Computed values

| Crystal | System | Method | Remark | Quadrupole coupling C_Q of ¹⁷O [MHz] |
|---|---|---|---|---|
| amorphous InGaZnO4 | O atom (bonded to 1 In, 1 Ga and 1 Zn; 2.53 Å from the defect) at interstitial H (charge -1; as a hydroxyl; nearest metals Ga at 2.4 Å, Ga at 2.4 Å, Zn at 2.6 Å, Zn at 3.1 Å and Zn at 3.1 Å) | HSE06 on r2SCAN geometries | such values missed their lab check; a learned potential made the glass; metals trap two of the electrons, and in HSE06 such forms are almost never as stable as charge +1; includes a lasting rearrangement of the glass | 5.29 |